Computed values

trigonal Rb$_2$KAlF$_6$ [P$\bar{3}$m1, No. 164] by GGA-PBEsol -> volume per atom 20.5 A^3/atom